DFT results

Q: What does r2SCAN+rVV10 give for NaMg₂AlS₄ in Cm?
A: The ρ_calc is 2.70 g/cm^3, the formation energy with respect to competing phases is 61 meV atom⁻¹ and the cohesive energy Ec is 4.10 eV per atom.

Q: What does r2SCAN+rVV10 give for BaCO₃ in P6₃/m?
A: The ρ_calc is 4.11 g/cm^3, the formation energy with respect to competing phases is 175 meV atom⁻¹ and the cohesive energy Ec is 6.02 eV per atom.
When BaCO3 (Pnma) is measured, the density is 4.3 g/cm³ (synthetic).

Q: What does r²SCAN give for Cs₂ZrWN₄ in I4̄?
A: The ρ_calc is 5.74 g/cm^3, the formation energy with respect to competing phases is -40 meV atom⁻¹ and the cohesive energy Ec is 5.27 eV per atom.

Q: What does GGA-PBE give for V₆BeSn in Pm3̄?
A: The ρ_calc is 6.48 g/cm^3, the formation energy with respect to competing phases is 108 meV atom⁻¹, the cohesive energy Ec is 4.87 eV per atom and the Fermi-level density of states is 1.41 per eV per atom.

Task: estimate the r²SCAN result for Cs2ThO3 in P63/mcm.
Answer: ρ_calc 6.43 g/cm^3, formation energy with respect to competing phases 110 meV atom⁻¹ and cohesive energy Ec 5.21 eV per atom
Experimentally, Cs2ThO3 (cubic) has a density of 6.349 g/cm³ (theoretical (X-ray) density).

Q: What does r²SCAN give for Mn₂CoGa in R3̄m?
A: The ρ_calc is 7.62 g/cm^3, the cohesive energy Ec is 3.66 eV per atom and the Fermi-level density of states is 0.52 per eV per atom.

Q: What does GGA-PBE give for SmTl in Cmcm?
A: The ρ_calc is 10.06 g/cm^3, the formation energy with respect to competing phases is 98 meV atom⁻¹ and the Fermi-level density of states is 1.05 per eV per atom.

Q: What does r2SCAN+D4 give for Ge₄As₂Te₇ in R3m?
A: The ρ_calc is 6.21 g/cm^3 and the Fermi-level density of states is 0.01 per eV per atom.
When Ge4As2Te7 (trigonal, R-3m) is measured, the density is 6.3 g/cm³ (X-ray density).

Task: estimate the r²SCAN result for FeTcF6 in R-3.
Answer: ρ_calc 4.26 g/cm^3, formation energy with respect to competing phases -31 meV atom⁻¹ and cohesive energy Ec 4.48 eV per atom

Task: estimate the r²SCAN result for Tl₃FeO₆ in Ia3̄.
Answer: ρ_calc 9.30 g/cm^3, formation energy with respect to competing phases 59 meV atom⁻¹ and cohesive energy Ec 3.75 eV per atom

Task: estimate the r²SCAN result for Y₃Sn₂Si in Cmcm.
Answer: ρ_calc 5.76 g/cm^3, formation energy with respect to competing phases 39 meV atom⁻¹, cohesive energy Ec 4.76 eV per atom and Fermi-level density of states 0.47 per eV per atom

Task: estimate the r²SCAN result for CeNi₂Al₅ in Immm.
Answer: ρ_calc 4.89 g/cm^3, formation energy with respect to competing phases -22 meV atom⁻¹, cohesive energy Ec 4.52 eV per atom and Fermi-level density of states 0.41 per eV per atom